Compound	Symmetry	System	Theory	Remark	Surface energy [J/m2]
titanium orthosilicate	Pmn21	(100) surface, 5.6 Å film	DFT (PBE)	doubtful: it includes the strain energy of another functional's geometry	0.55
1H-AlCaSi	-	(11-20) surface, 4.2 Å film	PET-MAD-S 1.6 (machine-learned potential)	-	1.09